Task: estimate the PBE result for hexagonal DyPtIn in P-62m, no. 189.
Answer: bulk modulus 101 GPa

Q: What does r2SCAN give for C15 NaPt2 in Fd-3m?
A: The bulk modulus is 140 GPa.

Task: estimate the r2SCAN result for tetragonal BaRh2Si2 in I4/mmm, no. 139.
Answer: bulk modulus 77 GPa

Q: What does r2SCAN give for tetragonal LuIr2Si2 in P4/nmm, no. 129?
A: The bulk modulus is 200 GPa.